PET-OMAD-S (machine-learned potential) run on Y4AgZn (P4/mmm) finished: lowest zone-centre optic mode frequency (negative when imaginary) = 66.34 1/cm